With r2SCAN meta-GGA, we obtain for Ni16Pt16Ge6Si24BAs [P1] a density of 9.92 g/cm³ and a states at Fermi level of 0.32 per eV per atom.
Calculations on the triclinic Bi8 O48 Rh1 Sc7 Sr16 (1̄11) surface [P1̄] with r2SCAN meta-GGA (remark: may be polar) yield a surface energy of 1.25 J/m2.
Calculations on tetragonal Ge4 O12 Sr2 Zr1 [P4/nbm] with r2SCAN meta-GGA yield a net magnetic moment of 0.00 μB/atom.
With r2SCAN+rVV10, we obtain for monoclinic Ca2 Cl6 Ru1 [C2/m] a net magnetic moment of 0.00 μB/atom.
With G0W0@r2SCAN (with r2SCAN's spin-orbit coupling added), we obtain for monoclinic S17 Se6 Zn24 [Pm] a calculated least direct gap by G0W0 with spin-orbit coupling of 3.13 eV and a calculated excess of the least direct gap over the band gap by G0W0 with spin-orbit coupling of 0.09 eV.
With RPA, on RPBE's structures, we obtain for the orthorhombic Au3 Ir1 Zr2 (100) surface [Amm2] (sites: 2) an adsorption energy of CO in the RPA of -1.66 eV.
With r2SCAN meta-GGA, we obtain for trigonal Pt1 Sc2 Te2 [P3̄m1] a density of 6.33 g/cm³, a cohesive energy of 4.69 eV/atom and a states at Fermi level of 0.224 per eV per atom.
Calculations on Cs2NiTe2 [Cmmm] with r2SCAN meta-GGA yield an electronic permittivity by r2SCAN of 6.69.